Calculated properties

## MgGa2SiAs4 (#121), (1 0 0) slab, thickness t = 14.4 Å
MACE-MPA-0 (machine-learned potential) results
surface energy: 0.97 J/m²

## Na2LiRhH6 (#225), (1 1 0) slab, thickness t = 7.6 Å
DFT (PBEsol) results
surface energy: 0.58 J/m²

## Fe2PtNi (#166), (11-20) slab, thickness t = 5.2 Å
EAM (force field) results
surface energy: 2.36 J/m²

## Hf2V3Fe (#194), (10-10) slab, thickness t = 8.9 Å
PET-OMat-S (machine-learned potential) results
surface energy: 2.27 J/m²